DFT results

1. Ta11Ru6Hg2 in I4/mmm: PBEsol density 15.75 g/cm3, energy above the convex hull of competing phases 43 meV per atom, DOS at EF 0.34 per eV per atom
2. Y2OsIr3 in R-3m: r2SCAN density 14.62 g/cm3, energy above the convex hull of competing phases 19 meV per atom, cohesive energy 7.01 eV/atom, DOS at EF 0.74 per eV per atom
3. BeSiN2 in Pna2_1: r2SCAN density 3.19 g/cm3, energy above the convex hull of competing phases 26 meV per atom, cohesive energy 5.88 eV/atom [measured: BeSiN2 (wurtzite, P63mc): density = 3.24 g/cm³ (calculated from lattice parameters, X-ray)]
4. Ni24Ru3OsZn4 in P4/mmm: r2SCAN density 9.94 g/cm3, energy above the convex hull of competing phases 46 meV per atom, cohesive energy 4.54 eV/atom, DOS at EF 0.67 per eV per atom
5. In3SbS6 in P2_1/m: r²SCAN+rVV10 density 4.76 g/cm3, energy above the convex hull of competing phases 32 meV per atom, cohesive energy 3.55 eV/atom
6. Sr16Bi7PdPtSc7O48 in P1: r2SCAN density 6.47 g/cm3, energy above the convex hull of competing phases 6 meV per atom, cohesive energy 5.28 eV/atom
7. Ca5Ni2O9 in P321: r²SCAN+U+rVV10 density 4.14 g/cm3, energy above the convex hull of competing phases 23 meV per atom
8. B1 TaC, non-spin-polarized: r2SCAN density 14.43 g/cm3, cohesive energy 8.47 eV/atom, DOS at EF 0.299 per eV per atom [measured: TaC (Fm-3m): density = 14.1 g/cm³, cohesive energy = 391 kcal/mol]
9. CdTe in P4_2/mnm: r²SCAN+rVV10 density 5.47 g/cm3, energy above the convex hull of competing phases 55 meV per atom, cohesive energy 2.38 eV/atom [measured: CdTe (F-43m): density = 5.86 g/cm³ (300 K), cohesive energy = 99 kcal/mol]
10. NdYBI2Br6 in P1: r2SCAN density 3.49 g/cm3, energy above the convex hull of competing phases 42 meV per atom
11. V4CoNi3Cu4 in P-1: r2SCAN density 8.20 g/cm3, DOS at EF 0.723 per eV per atom
12. MoN2 in P6_3/mmc: r2SCAN density 7.27 g/cm3, energy above the convex hull of competing phases 32 meV per atom, cohesive energy 5.48 eV/atom